Computed values

Formula; System; Theory; Remark; Thermochemical threshold energy at 0 K [eV]
the gas-phase dissociative electron attachment e⁻ + AcOMe → OAc + CH3⁻; parent molecule: methyl acetate; r²SCAN-D4//ωB97X-D3(BJ); not checked against measurements; 3.32
the gas-phase dissociative electron attachment e⁻ + MeN=CH2 → H2CN⁻ + CH3; parent molecule: N-methylmethanimine; r²SCAN-D4//ωB97X-D3(BJ); not checked against measurements; 2.36
the gas-phase ion-pair formation e⁻ + SiH2(SH) → SiH(SH)⁺ + H⁻ + e⁻; -; ωB97M-V//ωB97X-D3(BJ); not checked against measurements; 10.22
the gas-phase dissociative ionization e⁻ + CoMe → Co⁺ + CH3 + 2 e⁻; -; PBE0-D3(BJ)//ωB97X-D3(BJ); "not checked against measurements; the double hybrid and the other functionals disagree"; 9.97
the gas-phase dissociative electron attachment e⁻ + SiMeF → SiF + CH3⁻; -; PBE0-D3(BJ)//ωB97X-D3(BJ); not checked against measurements; 3.20
the gas-phase ion-pair formation e⁻ + SiCl2(OSiH3) → SiCl2⁻ + SiH3O⁺ (rearranged) + e⁻; -; r²SCAN-D4//ωB97X-D3(BJ); not checked against measurements; 8.94
gas-phase dissociative electron attachment e⁻ + GaMe(hfac) → Ga(hfac)⁻ + CH3; hfac: hexafluoroacetylacetonato; B2GP-PLYP-D3(BJ)//ωB97X-D3(BJ); not checked against measurements; -0.41
the gas-phase ion-pair formation e⁻ + ZrCp2Me → ZrCpMe⁺ + Cp⁻ + e⁻; -; B2GP-PLYP-D3(BJ)//ωB97X-D3(BJ); not checked against measurements; 8.80
the gas-phase dissociative electron attachment e⁻ + SnH(NH2)2 → Sn(NH2)2⁻ + H; -; ωB97M-V//ωB97X-D3(BJ); not checked against measurements; 0.98
the gas-phase ion-pair formation e⁻ + TaH2F → TaH2⁺ + F⁻ + e⁻; -; CCSD(T)//ωB97X-D3(BJ); not checked against measurements; 10.92
gas-phase dissociative ionization e⁻ + PH(NHMe)2 → PH(NHMe)⁺ + NHMe + 2 e⁻; -; B2GP-PLYP-D3(BJ)//ωB97X-D3(BJ); not checked against measurements; 10.01
V⁺ + O⁻ ion-pair channel in gas-phase electron–VO collisions; -; r²SCAN-D4//ωB97X-D3(BJ); not checked against measurements; 12.01
gas-phase dissociative electron attachment e⁻ + SnMe3(dmp) → SnMe3⁻ + dmp; dmp: 3-dimethylaminopropyl; B2GP-PLYP-D3(BJ)//ωB97X-D3(BJ); not checked against measurements; 1.36
gas-phase dissociative electron attachment e⁻ + MeSO3H → CH2SO2OH⁻ + H; parent molecule: methanesulfonic acid; ωB97M-V//ωB97X-D3(BJ); not checked against measurements; 2.07
neutral F-loss channel leading to the loose ion–neutral complex [InF2·THF]⁻ in gas-phase DEA to InF3·THF; thf: tetrahydrofuran; PBE0-D3(BJ)//ωB97X-D3(BJ); not checked against measurements; 1.97
electron-impact ion-pair formation from gas-phase SiF(NH2)3 yielding SiF(NH2)2⁺ and NH2⁻; -; PBE0-D3(BJ)//ωB97X-D3(BJ); not checked against measurements; 10.57
gas-phase ion-pair formation e⁻ + BMe(OMe)2 → BMe(OMe)⁺ + OCH3⁻ + e⁻; -; ωB97M-V//ωB97X-D3(BJ); not checked against measurements; 9.86
the gas-phase dissociative electron attachment e⁻ + AlMe2(dmp) → AlMe(dmp)⁻ + CH3; dmp: 3-dimethylaminopropyl; PBE0-D3(BJ)//ωB97X-D3(BJ); not checked against measurements; 3.39
the gas-phase dissociative electron attachment e⁻ + SiMe3(O2CH) → SiMe2(O2CH)⁻ (rearranged) + CH3; -; r²SCAN-D4//ωB97X-D3(BJ); not checked against measurements; 2.35
the gas-phase ion-pair formation e⁻ + Fe(C2H4)(CO)4 → Fe(CO)4⁻ + C2H4⁺ + e⁻; -; PBE0-D3(BJ)//ωB97X-D3(BJ); "not checked against measurements; the double hybrid and the other functionals disagree"; 9.17
gas-phase dissociative electron attachment e⁻ + Ga(acac)2 → Ga(acac)⁻ + acac; acac: acetylacetonato; B2GP-PLYP-D3(BJ)//ωB97X-D3(BJ); not checked against measurements; 1.91
gas-phase dissociative electron attachment e⁻ + SiMe(OEt) → SiMe⁻ + OEt; -; B2GP-PLYP-D3(BJ)//ωB97X-D3(BJ); "not checked against measurements; a structure keeps a stray imaginary mode"; 3.95
gas-phase dissociative electron attachment e⁻ + tBuI → CH3CICH3 + CH3⁻; parent molecule: tert-butyl iodide; B2GP-PLYP-D3(BJ)//ωB97X-D3(BJ); not checked against measurements; 3.65
gas-phase dissociative ionization e⁻ + IrCp(CO)(NCMe) → Ir(CO)(NCMe)⁺ + Cp + 2 e⁻; NCMe: acetonitrile; B2GP-PLYP-D3(BJ)//ωB97X-D3(BJ); not checked against measurements; 10.78
gas-phase dissociative ionization e⁻ + SiMe2Ph → SiMePh⁺ + CH3 + 2 e⁻; -; ωB97M-V//ωB97X-D3(BJ); not checked against measurements; 10.00
gas-phase electron-impact dissociative ionization TiOF2 + e⁻ → F⁺ + TiOF + 2e⁻; -; PBE0-D3(BJ)//ωB97X-D3(BJ); not checked against measurements; 23.62
gas-phase ionizing electron–Ca(O2CH)2 collision yielding Ca(O2CH) + O2CH⁺ + 2e (fragment ion rearranged); -; PBE0-D3(BJ)//ωB97X-D3(BJ); not checked against measurements; 13.22
the gas-phase ion-pair formation e⁻ + GaMe2Et → GaMe2⁺ + C2H5⁻ + e⁻; -; PBE0-D3(BJ)//ωB97X-D3(BJ); not checked against measurements; 9.18
gas-phase dissociative electron attachment e⁻ + MoMeCl5 → MoCl5⁻ + CH3; -; PBE0-D3(BJ)//ωB97X-D3(BJ); not checked against measurements; -3.70
the gas-phase dissociative ionization e⁻ + AlF3(CO) → AlF2(CO) + F⁺ + 2 e⁻; -; ωB97M-V//ωB97X-D3(BJ); not checked against measurements; 24.32
the gas-phase ion-pair formation e⁻ + GeH2(iBu) → GeH2⁻ + iBu⁺ (rearranged) + e⁻; -; B2GP-PLYP-D3(BJ)//ωB97X-D3(BJ); not checked against measurements; 7.53
gas-phase dissociative ionization e⁻ + SiMe3(SMe) → SiMe3 + SMe⁺ + 2 e⁻; -; r²SCAN-D4//ωB97X-D3(BJ); not checked against measurements; 12.73